We ran r2SCAN ΔSCF on r2SCAN+rVV10 geometries on a surface Ru atom (bonded to 6 Al and 4 Ru, and to O of the adsorbate; 0.1 Å above the adsorbate-free surface's top heavy atom) beside intact adsorbed SOCl2 on RuAl(110) (clean surface) (coverage 1.00 × 10¹⁴ cm⁻²) (remark: its lab check passed, but had no case like this; partly dissociated, with a bond stretched by over 18%; at best metastable, as a reacted form is lower) and found that its Ru 3d5/2 core-level shift with respect to the substrate line is 0.22 eV, its Ru 3d5/2 XPS shift due to initial-state effects, measured from the substrate's own peak is 0.34 eV and its final-state component of the Ru 3d5/2 CLS (referenced to the substrate line) is -0.12 eV.